compound & symmetry & case & measured & method & remark & result \\
\hline
Ti6O & P-31c & - & - & DFT-r2SCAN & - & formation energy -0.89 eV per atom \\
Mn(AsF6)2 & #4 & scheme: MBD-FI, parts: layers & - & HSE06+MBD-FI (on r2SCAN+U+rVV10's structures) & - & HSE06+MBD-FI exfoliation energy 6.6 meV/Å^2 \\
CsLa4Ta5W3O28 & #1 & - & - & DFT-r2SCAN & - & compression modulus 29 GPa \\
La4PdGa12(111) surface & #229 & - & - & DFT-r2SCAN & - & E_surf 1.01 J/m² \\
ScAl3N4 & #8 & - & - & DFT-r2SCAN & - & D_calc 3.33 g/cm^3; formation energy with respect to competing phases 157 meV/atom; cohesive energy of the solid 5.86 eV per atom \\
Cs2Sc4O7 & #14 & - & - & DFT-r2SCAN & - & shear modulus G 33 GPa; elastic modulus 88 GPa \\
Pd20Te7 & R-3 & (01-12) surface & - & DFT-r2SCAN & - & r2SCAN molecular adsorption energy of CH4 -0.18 eV \\
Mg6TaSb2N9 & #12 & - & - & DFT-r2SCAN & - & compression modulus 176 GPa \\
Na2ZrSn2O7 & #2 & H_{i} & - & the study of a defect in DD-RSH-CAM (with r2SCAN+rVV10's lattice and size correction) & - & Hi donor transition level below the CBM, calculated with DD-RSH-CAM 1.06 eV; defect acceptor ionization energy EA − EV from DD-RSH-CAM 5.65 eV; DD-RSH-CAM depth of the defect's deepest level from the nearer band edge 1.06 eV; formation energy of interstitial H⁺ with the Fermi level at the valence band maximum (DD-RSH-CAM, H2 gas reference) -4.28 eV \\
Al2SnTe4(100) surface & #97 & - & - & r2SCAN+rVV10 & - & E_surf 0.22 J/m² \\
Zr11N12(0001) surface & #166 & - & - & DFT-r2SCAN & - & E_surf 0.28 J/m² \\
LiYH4 & P2/c & - & - & DFT-HSE06 & - & theoretical min. direct gap 3.23 eV; theoretical Eg (with SOC) 2.53 eV \\
InGa3N4 & #31 & - & - & DFT-r2SCAN & - & D_calc 6.38 g/cm^3; formation energy with respect to competing phases 18 meV/atom; cohesive energy of the solid 4.23 eV per atom \\
Ta2RuPtAlSb & R3m & - & - & DFT-r2SCAN & - & D_calc 11.79 g/cm^3; formation energy with respect to competing phases 76 meV/atom; cohesive energy of the solid 6.22 eV per atom \\
ReIr3(20-21) surface & #194 & - & - & DFT-r2SCAN & - & work function Φ 5.36 eV \\
Ba2RuGe3(11-20) surface & #189 & - & - & r2SCAN+rVV10 & perhaps lowered by a distortion & E_surf 0.86 J/m² \\
SnGeSe2 & #26 & - & - & r2SCAN+rVV10 & - & magnetic moment 0.00 Bohr magnetons per atom \\
TlBO2 & #148 & - & - & DFT-r2SCAN & - & formation energy -1.92 eV per atom \\
Zr4TlB7 & #187 & - & - & DFT-r2SCAN & - & magnetic moment 0.00 Bohr magnetons per atom \\
HfSn3O8 & #65 & - & - & the study of doping limits (r2SCAN, against HSE06's band edges) & - & p-type doping limit relative to the valence band maximum 0.64 eV; CBM energy minus n-type Fermi-level pinning energy -1.10 eV \\
Mn4Al4Ge & P4/nmm & (001) surface, slab: large & - & the study of adsorption in BEEF-vdW (on RPBE's structures) & - & Bayesian error estimate σ for the adsorption energy of hydrogen (BEEF-vdW) 0.11 eV; Bayesian error estimate σ for the adsorption energy of sulfur (BEEF-vdW) 0.15 eV; BEEF-vdW ensemble uncertainty in the adsorption energy difference between H and S 0.15 eV \\
CdSiP2 chalcopyrite & - & - & - & DFT-r2SCAN & - & hydrogenic donor ionization energy ED 35.3 meV; orbit radius of a donor electron in the hydrogenic model 16.8 Å; static relative permittivity εr screening a point charge 12.1 \\
double perovskite Sr2ScTaO6 & #14 & - & - & PBE0 & - & theoretical min. direct gap 5.94 eV; D_calc 6.33 g/cm^3; formation energy with respect to competing phases -69 meV/atom \\
hexagonal Co2Ge(0001) surface & #194 & - & - & DFT-r2SCAN & - & work function Φ 4.35 eV \\
PaC & #225 & - & - & DFT-r2SCAN & - & formation energy -0.57 eV per atom \\
Li7CuCo8C32O32 & #215 & - & - & DFT-HSE06 & - & theoretical band-gap energy 5.27 eV \\
Zn2AsI & I-42d & - & - & NEVPT2 & - & Co²⁺ ⁴A_2 → ⁴T_1(F) transition energy 0.61 eV; Co²⁺ ⁴A_2 → ⁴T_1(P) transition energy 2.22 eV \\
Nb7Pd4Pt12Au4 & #12 & - & - & DFT-r2SCAN & - & V/N 15.9 A^3/atom \\
Pt4Al(130) surface & #87 & - & - & DFT-r2SCAN & - & work function Φ 5.19 eV \\
InSn2Sb & #122 & - & - & r2SCAN+rVV10 & - & elongation of the Wulff shape 1; Wulff shape flatness 1.03; proportion of the equilibrium particle surface occupied by the dominant facet type 53 %; area-weighted mean surface energy from the Wulff construction 0.56 J/m²; formation energy of a 5 nm nanoparticle 0.169 eV per atom; sphericity (Wulff construction) 0.95 \\
SnS2 & R-3m & (0001) surface & SnS2 (P-3m1): ionisation energy 6.44 eV (single crystal, 300 K, slight surface contamination, possible band bending, XPS) & r2SCAN+rVV10 & - & ionization potential (IP) 7.04 eV \\
MnCoGe & #46 & - & - & DFT-r2SCAN & - & V/N 12.9 A^3/atom \\